| crystal | space group | case | functional | remark | result |
|---|---|---|---|---|---|
| AcCeNa₂S₄ | P2/m | - | r2SCAN+rVV10 | - | distance to the next valence band of its spin 1.91 eV; distance to the valence top of the other spin 1.95 eV |
| C₂InTeZr₄ | P6̄m2 | - | DFT-r2SCAN | - | states at Fermi level with spin-orbit coupling 0.19 per eV per atom |
| Au₅Sb | Cmmm | - | DFT-r2SCAN | - | states at Fermi level with spin-orbit coupling 0.33 per eV per atom |
| Y4RhPt3 | Pmm2 | - | DFT-r2SCAN | metallic, and in good metals electrons carry most of the heat | bulk over shear modulus 3.59; longitudinal sound speed 3.85 km/s; transverse sound speed 1.74 km/s; mean sound speed 1.96 km/s; Debye temperature 208 K; minimum lattice thermal conductivity 0.52 W/(m K) |
| MnNiSb₆ | C2/m | - | DFT-r2SCAN | - | electrons per atom (filled shells, Sb 5p) 3.3; band centre from the Fermi level (filled shells, Sb 5p) -3.33 eV |
| C₂MgSc₄Te | P6̄m2 | - | DFT-r2SCAN | - | absorption of a small sphere in water (400 to 700 nm) 20 μm²/μm³; absorption of a small sphere in water (700 to 1350 nm) 10 μm²/μm³ |
| CaCoP | P4/nmm | - | r2SCAN+rVV10 | metallic, and in good metals electrons carry most of the heat | bulk over shear modulus 1.11; longitudinal sound speed 4.79 km/s; transverse sound speed 3.07 km/s; mean sound speed 3.37 km/s; Debye temperature 378 K; minimum lattice thermal conductivity 0.86 W/(m K) |
| CdGeLa₂O₆ | R3̄ | - | DFT-r2SCAN | - | electron density of states mass 0.55 m_e; effective density of conduction states at 300 K 1e+19 per cm³; distance to the next conduction band 0.85 eV; hole mass 2.7 m_e; hole density of states mass 11 m_e; effective density of valence states at 300 K 9e+20 per cm³ |
| Ir₃NiSb₈ | P2/m | Ir-193 Moessbauer spectrometry | DFT-r2SCAN | - | mean isomer shift against Ir metal -0.13 mm/s |
| La8As3NS3 | R-3m | - | r2SCAN+rVV10 | - | mean Bader basin volume (La) 25.5 Å³; mean Bader basin volume (As) 35.0 Å³; mean Bader basin volume (N) 18.2 Å³; mean Bader basin volume (S) 29.6 Å³ |
| NaO₄Rb | P1̄ | - | DFT-r2SCAN | - | magnetic moment 0.33 μB per atom |
| Rh2CrGa | Fm-3m | - | DFT-r2SCAN | - | bulk modulus 207 GPa |
| Au₄Cu₃Pd | P4/mmm | - | DFT-r2SCAN | - | reflectance (450 nm) 53 %; reflectance (550 nm) 63 %; reflectance (633 nm) 69 %; reflectance (650 nm) 70 % |
| CuSiTb | P6₃/mmc | - | DFT-r2SCAN | - | resistivity times mean free path along worst axis 49.6 ×10⁻¹⁶ Ω m² |
| Li₂PbS₃SeSn | Cm | - | DFT-r2SCAN | - | distance to the next valence band 0.19 eV |
| Au₇Ba₂Mg₁₂ | P6̄ | - | DFT-r2SCAN | - | states at Fermi level with spin-orbit coupling 0.43 per eV per atom |